When the prereaction complex for the ligand exchange RhCl3(g) + SiH3N(CH3)2(g) → Rh(N(CH3)2)Cl2(g) + SiH3Cl(g) (singlet state) is calculated with ωB97X-D3(BJ), the Rh-Si distance (additional bond between the two reactants) is 2.38 Å, the Rh-Si Mayer bond order (additional bond between the two reactants) is 0.44, the Rh-H distance (additional bond between the two reactants) is 1.75 Å, the Rh-H Mayer bond order (additional bond between the two reactants) is 0.34 and the total Hirshfeld charge on the first reactant's atoms is -0.44 e.